Calculated properties

We ran HSE06 ΔSCF on r²SCAN+rVV10 geometries on a Zr atom (in C7H12NZr; bonded to H, N and 5 C, and to 2 O of the surface) of the adsorbed product of the step O-Zr(C5H5)(NMe2)2* → O-ZrH(C5H5)(NMe2)* + MeN=CH2 (earlier: ZrCp(NMe2)3 binds at O-H and loses NMe2 as HNMe2) on monoclinic ZrO2(-111) hydroxylated to 4.5 bridged OH groups/nm² (coverage 0.75 × 10¹⁴ cm⁻²) (remark: its lab check passed, but had no case like this; the product may have lower forms; less sure for a transition metal in a compound) and found that its core-level Zr 3d5/2 binding-energy shift (relative to the substrate's own line) is -0.77 eV.

When a Ga atom (with a share of the trapped electrons; neighbours O at 1.82, 1.92 and 2.02 Å; nearest metal Ga at 2.56 Å; 1.54 Å from the defect) at an O vacancy (charge 0; the missing O was bonded to 3 Ga; nearest metals Ga at 1.5 Å, Ga at 1.8 Å, Ga at 2.4 Å, Ga at 2.9 Å and In at 3.6 Å) in amorphous In-Ga-O with In:Ga = 1:5 is calculated with r²SCAN ΔSCF (remark: not checked against measurements; a learned potential made the glass), the core-level Ga 2p binding-energy shift (relative to its element's mean in the defect-free film) is -0.48 eV.

When an excess Au atom dissolved in methylated organosilicate (SiCOH), one –CH3 per Si (EF at midgap) is calculated with HSE06 on r²SCAN geometries (remark: not checked against measurements; the glass is a bond-switching model), the most stable charge state is 0.00 e.

When the N_{O}-Ta_{Hf} associate in ferroelectric orthorhombic HfO2 (charge +1, at a 3-fold site of O, C1 symmetry, atom: the defect's N, with 1 Ta, 2 Hf and 4 O as neighbours) is calculated with PBEsol at r²SCAN's lattice, the single-atom (Einstein) wavenumber (stiffest axis, with all other atoms held) is 673 cm-1.

When the gas-phase dissociation NbHEt4⁺ (rearranged) → NbHEt3 + C2H5⁺ is calculated with ωB97M-V//ωB97X-D3(BJ) (remark: not checked against measurements), the dissociation energy at 0 K is 4.14 eV.

We ran HISS on the point defect Y_{Ge} in hexagonal GeO2 (net spin moment: 1 μB for charge 0, 0 μB for charge -1) (remark: the same atoms are lower as another defect; one vibration describes it poorly; such values missed their lab check) and found that its Huang Rhys factor (charge 0, from the geometry of charge -1) is 77, its effective phonon energy (charge 0, along the 0/-1 configuration coordinate) is 17 meV, its Huang Rhys factor (charge -1, from the geometry of charge 0) is 94, its effective phonon energy (charge -1, along the 0/-1 configuration coordinate) is 21 meV, its emission width at 0 K (electron capture at charge 0) is 0.47 eV and its emission width at 0 K (hole capture at charge -1) is 0.45 eV.

When N on O's site near the interface of amorphous SiO2 on amorphous InGaZnO4 (model 2) (1.5 Å into the amorphous InGaZnO4 from interface 1) is calculated with r2SCAN (remark: one site in one model; the glass itself may hold the carrier; the defect moves or rebonds away from this site; an unsure charge correction; the same calculation in HSE06 missed its lab check), the transition level above valence band of amorphous InGaZnO4 (+4/+1) is 0.97 eV and the transition level above valence band of amorphous InGaZnO4 (+4/0) is 0.97 eV.

When a Zn atom (bonded to 5 O; 3.64 Å from the defect) at interstitial H (charge +1; as a hydroxyl; nearest metals Zn at 2.5 Å, In at 2.5 Å, Ga at 2.7 Å, In at 2.7 Å and In at 2.9 Å) in amorphous In-Ga-Zn oxide (In:Ga:Zn = 2:1:1) is calculated with LAK on r²SCAN geometries (remark: such values missed their lab check; a learned potential made the glass; includes a lasting rearrangement of the glass), the quadrupole coupling C_Q of ⁶⁷Zn is 14.8 MHz.

When outward H diffusion at ScSi(010) (Sc-terminated) (axes c < a < b, the most weakly bound atom of an adsorbed layer of 10.3 H atoms/nm² (6 per cell), with the others left on the surface, from its most stable site up to 2.15 Å deep to that on the surface, no tunneling) is calculated with r²SCAN+rVV10 + harmonic transition-state theory on rescaled rev-vdW-DF2 geometries and vibrations (remark: not checked against measurements), the log10 of the rate constant in s⁻¹ (200 °C) is 8.4, the log10 of the rate constant in s⁻¹ (300 °C) is 9.2 and the log10 of the rate constant in s⁻¹ (400 °C) is 9.8.

When SiH4 adsorbed on the PF3-precovered Si-terminated CoSi2(111) surface (1.8 PF3/nm²) (1.12 nm² of surface per periodic cell) is calculated with rev-vdW-DF2, the Si-H bond length within the adsorbate is 1.49 Å.

When the etch step (*N)2SiF2 + HCl(g) + NH3(g) → (*N)SiClF2 + *NH + NH3(g) (HCl breaking the Si-N back bond, with NH3 as the proton's relay; once the site has reacted with 1 HF; the site also has a dative bond to *NH2) on β-Si3N4(0001) with 6.0 NH2 and 6.0 NH per nm² (1.50 nm² cell) is calculated with RPBE//r²SCAN+rVV10 (remark: r2SCAN+rVV10 missed its lab check on barriers; a higher saddle may lie on the way; other bonds change too; the saddle covers only a later part of the step; the saddle covers only part of the step), the reverse barrier (from the adsorbed products) is 2.66 eV.

We ran r2SCAN on an O atom (bonded to 1 In, 1 Ga and 1 Zn; 2.65 Å from the defect) at an O vacancy (charge 0; the missing O was bonded to 2 In, 1 Ga and 1 Zn; nearest metals Zn at 1.7 Å, Ga at 2.0 Å, In at 2.4 Å, In at 2.6 Å and Ga at 3.2 Å) in amorphous In-Ga-Zn oxide (In:Ga:Zn = 4:1:1) (remark: not checked against measurements; a learned potential made the glass; with the core hole its sign may differ) and found that its initial-state O 1s binding-energy shift (relative to its element's mean in the defect-free film) is 0.28 eV and its initial-state O 1s binding-energy shift (relative to the same atom without the defect) is 0.42 eV.